Compound  Space group  Case  Theory  Remark  Result
RuCo  R3̄m  -  RPBE  not the ground state  DOS within ~0.2 eV of E_F 1.498 states/eV per atom; average Fermi velocity 3.758 10⁵ m/s; spin polarisation in the vicinity of the Fermi level -19.52 %; maximum local spin moment 1.389 μ_B
RhO2  P42/mnm  -  PBEsol  -  DOS within ~0.2 eV of E_F 0.611 states/eV per atom
Ti₂GaAl  Pmmm  -  PBEsol  -  DOS within ~0.2 eV of E_F 0.824 states/eV per atom
C15 ZrZn₂  -  -  PW91  -  DOS within ~0.2 eV of E_F 1.241 states/eV per atom
InPbAsI₂  P6̄m2  in the YPbAsI₂ lattice  LDA  doubtful  DOS within ~0.2 eV of E_F 0.233 states/eV per atom
Si5C  I-4m2  -1% uniaxial strain along [001]  GFN1-xTB (tight binding)  -  DOS within ~0.2 eV of E_F 0.059 states/eV per atom; strain energy 0.612 meV atom⁻¹; uniaxial normal stress (compression negative) -1.094 GPa
HfN  Fm3̄m  in the NbN lattice  rev-vdW-DF2  -  DOS within ~0.2 eV of E_F 0.284 states/eV per atom; average Fermi velocity 11.48 10⁵ m/s
AgCu₂In  P4/mmm  -  PBE  -  DOS within ~0.2 eV of E_F 0.283 states/eV per atom; G_VRH 25.25 GPa; isotropic Young's modulus in the Voigt–Reuss–Hill (VRH) scheme 69.84 GPa; Hill-averaged Poisson ratio 0.383; aggregate compressional wave velocity V_P 3.823 km s⁻¹; shear sound speed (polycrystalline) 1.664 km s⁻¹